When an ordered monolayer of the thiol C10H5F17S (R-SH → RS* + H*, R = 1H,1H,2H,2H-perfluorodecyl, H* on a surface anion) on bare tetragonal SrTiO3(001), SrO-ended (surface density 1.65 molecules per nm², 1 in each cell) is calculated with rev-vdW-DF2 (remark: not checked against measurements), the ΔE_rxn per molecule (vs uncoated surface + gas, negative if favourable) is -2.27 eV and the reaction energy per unit area relative to the uncoated surface and gas-phase molecules (negative = favorable) is -3.8 eV/nm².
We ran optB88-vdW on rev-vdW-DF2 geometries on an ordered monolayer of the silanetriol C8H20O3Si (O-H* + R-Si(OH)3 → O-Si(OH)2R* + H2O, R = octyl) on Si(111), with one OH on each top Si atom (surface density 3.91 molecules per nm², 2 in each cell) (remark: not checked against measurements; the silanes aren't cross-linked) and found that its ΔE_rxn per molecule (vs uncoated surface + gas, negative if favourable) is -1.78 eV.
When an ordered monolayer of the phosphonic acid C18H39O3P (R-PO(OH)2 → RPO3H* + ½ H2, R = octadecyl) on clean (100) facet of TiN (surface density 3.74 molecules per nm², 1 in each cell) is calculated with r2SCAN+rVV10 on rev-vdW-DF2 geometries (remark: not checked against measurements), the ΔE_rxn per molecule (vs uncoated surface + gas, negative if favourable) is -4.81 eV and the work function of the bare surface is 2.80 eV.
We ran BEEF-vdW on rev-vdW-DF2 geometries on an ordered monolayer of the aminosilane C10H16F9NSi (O-H* + R-SiMe2(NMe2) → O-SiMe2R* + HNMe2, R = 1H,1H,2H,2H-perfluorohexyl) on 4H-SiC(0001), with one OH on each top Si atom (surface density 2.44 molecules per nm², 1 in each cell) (remark: not checked against measurements; on the hexagonally stacked one of this polytype's two terraces) and found that its ΔE_rxn per molecule (vs uncoated surface + gas, negative if favourable) is -0.31 eV.
When an ordered monolayer of the carboxylic acid C7H6O2 (R-COOH → RCOO* + H*, R = phenyl, H* on a surface anion) on bare Ga2O3(010) in its β phase (surface density 2.91 molecules per nm², 2 in each cell) is calculated with optB88-vdW on rev-vdW-DF2 geometries (remark: not checked against measurements; the uncoated surface has a lower, rebuilt form), the ΔE_rxn per molecule (vs uncoated surface + gas, negative if favourable) is -3.04 eV.
We ran BEEF-vdW on rev-vdW-DF2 geometries on an ordered monolayer of the sulfonic acid C8H18O3S (R-SO3H → RSO3* + H*, R = octyl, H* on a surface anion) on clean rutile TiO2(110) slab (surface density 3.49 molecules per nm², 2 in each cell) (remark: not checked against measurements; sensitive to the slab's thickness) and found that its ΔE_rxn per molecule (vs uncoated surface + gas, negative if favourable) is -1.95 eV.
We ran BEEF-vdW on rev-vdW-DF2 geometries on an ordered monolayer of the alkyne C20H38 (R-C≡CH → RCC* + ½ H2, R = octadecyl) on pristine Co(0001) (surface density 5.44 molecules per nm², 2 in each cell) (remark: not checked against measurements) and found that its ΔE_rxn per molecule (vs uncoated surface + gas, negative if favourable) is -2.31 eV and its work function of the bare surface is 5.14 eV.
We ran r2SCAN+rVV10 on rev-vdW-DF2 geometries on an ordered monolayer of the phosphonic acid C12H24F3O3P (R-PO(OH)2 → RPO3H* + ½ H2, R = 12,12,12-trifluorododecyl) on pristine Rh(111) (surface density 4.02 molecules per nm², 1 in each cell) (remark: not checked against measurements) and found that its ΔE_rxn per molecule (vs uncoated surface + gas, negative if favourable) is -2.78 eV and its work function of the bare surface is 5.25 eV.
When an ordered monolayer of the alkyne C14H26 (R-C≡CH → RCC* + ½ H2, R = dodecyl) on clean (110) facet of RuAl (surface density 3.19 molecules per nm², 2 in each cell) is calculated with BEEF-vdW on rev-vdW-DF2 geometries (remark: not checked against measurements; r2SCAN+rVV10's magnetism here may be an artefact), the ΔE_rxn per molecule (vs uncoated surface + gas, negative if favourable) is -2.34 eV and the work function of the bare surface is 4.91 eV.
We ran BEEF-vdW on rev-vdW-DF2 geometries on an ordered monolayer of the thiol C12H26S (R-SH → RS* + ½ H2, R = dodecyl) on pristine Ni(111) (surface density 3.85 molecules per nm², 1 in each cell) (remark: not checked against measurements) and found that its ΔE_rxn per molecule (vs uncoated surface + gas, negative if favourable) is -1.94 eV and its work function of the bare surface is 5.28 eV.
When an ordered monolayer of the amine C8H19N (R-NH2 → RNH2*, R = octyl) on pristine Ti(0001) (surface density 4.49 molecules per nm², 1 in each cell) is calculated with rev-vdW-DF2 (remark: not checked against measurements; r2SCAN+rVV10's magnetism here may be an artefact; without spin, though the layer may be magnetic), the ΔE_rxn per molecule (vs uncoated surface + gas, negative if favourable) is -1.69 eV and the reaction energy per unit area relative to the uncoated surface and gas-phase molecules (negative = favorable) is -7.6 eV/nm².
When an ordered monolayer of the phosphonic acid C18H39O3P (R-PO(OH)2 → RPO3* + H2, R = octadecyl) on pristine Ir(111) (surface density 3.93 molecules per nm², 1 in each cell) is calculated with r2SCAN+rVV10 on rev-vdW-DF2 geometries (remark: not checked against measurements; a thicker slab probably binds a little more strongly), the ΔE_rxn per molecule (vs uncoated surface + gas, negative if favourable) is -2.57 eV.